Computed values

According to RPBE, interfacial Zr at coincident Cu(111)/Ti(0001) (one solute atom per 0.66 nm², matched at 4:3 surface cells, rotated by 30°, Ti strained by -0.6% and -0.6%) (remark: the same calculation in r2SCAN missed its lab check; an idealized interface, with no sites tried inside the Ti; the conductor would break within itself first) has a Δ(2γ_int) per solute atom in the Rice-Wang model, solute on the Ti fracture surface (negative = embrittling) of 0.72 eV.
At the GGA-PBEsol level, B at the Σ5 (210)[001] symmetric tilt grain boundary in bcc W (one solute atom per 0.90 nm²) (remark: only its sign in r2SCAN was checked against measurements; may depend strongly on the coverage; the fracture surfaces are metastable) shows a Rice-Wang change in cleavage work per impurity atom (negative when embrittling), impurity at its minimum-energy site on either cleaved surface of 0.42 eV.
According to rev-vdW-DF2, interfacial Zr in the Mo(110)/two-layer graphene coincidence supercell (one solute atom per 1.12 nm², matched at 16:22 surface cells, rotated by 6.2°, graphene strained by -0.1% and -2.6%) (remark: the same calculation in r2SCAN missed its lab check; an idealized interface, with no sites tried inside the graphene) has a Rice-Wang strengthening energy η per solute atom (η < 0 for embrittlement, solute on the graphene side after separation) of 6.08 eV.
At the GGA-PBEsol level, bcc Ta Σ5 (310)[001] symmetrical tilt grain boundary with C impurity (one solute atom per 1.04 nm²) (remark: only its sign in r2SCAN was checked against measurements; the cut leaves faces that lie above the crystal's plain ones) shows a Rice-Wang change in cleavage work per impurity atom (negative when embrittling), impurity at its minimum-energy site on either cleaved surface of 0.39 eV.
According to r²SCAN, nitrogen at the coincidence-lattice interface of iridium (111) with the (0001) face of β-phase Si₃N₄ (one solute atom per 1.60 nm², matched at 25:3 surface cells, rotated by 30°, Si3N4 strained by 3.2% and 3.2%) (remark: this method missed its lab check; an idealized interface, with no sites tried inside the Si3N4; may include a gain of the host's own; the fracture surfaces are metastable) has a Δ(2γ_int) per solute atom in the Rice-Wang model, solute on the Ir fracture surface (negative = embrittling) of -0.41 eV and a ΔW_sep (solute on the Ir fracture surface) of -0.04 J/m2.
At the r²SCAN level, RhAl (CsCl prototype), Σ5 (310)[001] symmetric tilt GB, Sn on Al site (one solute atom per 0.84 nm²) (remark: not checked against measurements) shows a Rice-Wang change in cleavage work per impurity atom (negative when embrittling), impurity at its minimum-energy site on either cleaved surface of -0.78 eV, a change in work of separation per area, solute in the most favourable surface site on either side of the fracture of -0.15 J/m2 and a ΔE_seg,surf vs substitutional site in bulk RhAl, most stable site on either fracture surface, negative if bound of -2.38 eV.
At the r²SCAN level, Co substituting for Ni at the Σ7 (321)[1̄11] symmetric tilt grain boundary in CsCl-type NiAl (one solute atom per 0.92 nm²) (remark: not checked against measurements) shows a Rice-Wang change in cleavage work per impurity atom (negative when embrittling), impurity at its minimum-energy site on either cleaved surface of 0.01 eV, a change in work of separation per area, solute in the most favourable surface site on either side of the fracture of 0.00 J/m2 and a ΔE_seg,surf vs substitutional site in bulk NiAl, most stable site on either fracture surface, negative if bound of -0.04 eV.
According to RPBE, interfacial V at coincident Cu(111)/Ru(0001) (one solute atom per 0.72 nm², matched at 13:12 surface cells, rotated by 16.1°, Ru strained by -2.7% and -2.7%) (remark: the same calculation in r2SCAN missed its lab check; an idealized interface, with no sites tried inside the Ru; the conductor would break within itself first) has a Δ(2γ_int) per solute atom in the Rice-Wang model, solute on the Cu fracture surface (negative = embrittling) of 0.99 eV.